Crystal, System, Functional, Entropy change from the isolated reactants at 298 K and 1 bar [J/(mol K)], Hirshfeld charge of the first reactant fragment [e]
product complex for the gas-phase silylation reaction Hf(CH3O)4 + SiH4 → Hf(CH3O)3(SiH3) + CH3OH, singlet, ωB97X-D3(BJ), -126.9, 0.07